First-principles data

MnP9F2 [No. 164] | r2SCAN+rVV10 | bulk modulus 36 GPa
Y2HgO2Cl4 [No. 4] | r2SCAN | V/N 23.1 Å3/atom
PTeO4F [No. 2] | r2SCAN+D4 | V/N 13.6 Å3/atom
Y8Co2Zn7 [No. 10] | r2SCAN | ΔE_f -0.29 eV/atom
SrLaNiO4 [No. 107] | r2SCAN | V/N 12.9 Å3/atom
VMoCo2B6 [No. 38] | PBE | V/N 8.1 Å3/atom
Sr2SiS4 [No. 122] | PBE | ΔE_f -1.55 eV/atom
NpOCl4 [No. 87] | r2SCAN+rVV10 | largest atomic magnetic moment 1.14 μ_B | μ_0M 0.00 T | magnetic energy difference ΔE = E_other − E_FM (lowest-energy other order) -11 meV per magnetic atom